First-principles data

* AsGe3Na3P2 in R3m, rhombohedral: r2SCAN largest principal effective mass of holes 2.29 m_e, splitting between the top two valence bands at the VBM 1.13 eV, p-type Fermi surface complexity factor N_v*K* 21.3
* F2P3Sn5 in R-3m, rhombohedral: r2SCAN E_f -0.61 eV/atom
* Mo2Rh3Si4Ta3 in Pm, monoclinic: time-dependent LDA position of the main maximum of −Im(1/ε) in TD-DFT 22.8 eV
* LaNRh in P4_2/mmc, tetragonal: r2SCAN crystallographic density D_x 7.87 g/cm^3, energy above the lowest-energy combination of other phases 1 meV atom⁻¹, cohesion energy 5.73 eV/atom, D(E_F) 0.31 per eV per atom